Simulation summary

* K2Pd4P3 (space group I-4m2): DFT (r2SCAN) bulk modulus 83 GPa
* perovskite Mn₂CrSbO₆ (011) surface: DFT (r2SCAN) surface energy 0.9 J/m²